DFT results

We ran DFT-PBEsol on the (010) surface of La2WMoC3 (Cm) (slab thickness = 6.8 Å) and found that its work function is 2.94 eV. When the (10-10) surface of TaNiSi (P-62m) (10.6 Å film) is calculated with DFT-r2SCAN, the work function is 3.90 eV. We ran rMS-RPBEl on the (110) surface of Sc3AgIn2 (P4/mmm) (slab thickness = 9.5 Å) and found that its work function is 3.66 eV. We ran DFT-PBEsol on the (10-10) surface of ZrV2 (P63/mmc) (13.4 Å film) and found that its work function is 3.73 eV. We ran DFT-r2SCAN on a (111) film of NbW (approximately 7 Å thick, with Ta on the outermost Nb sites) and found that its work function is 3.62 eV. We ran DFT (LDA) on a Vac(Se)^{0} center in a sheet of Zr2TiSe6 (calculated in a cell of 36 atoms) (remark: doubtful) and found that its work function is 5.32 eV. When Zn substituting for Ga (next to 1 Ga and 3 Te) in a sheet of Ga2TeS (1 in 18) is calculated with DFT-PBEsol (remark: doubtful), the work function is 4.86 eV. We ran DFT-HSE06 on the (100) surface of PdAu (Pmma) (slab thickness = 11.7 Å) (remark: doubtful: the k-mesh, or the interpolation on it, may be too coarse) and found that its work function is 5.33 eV.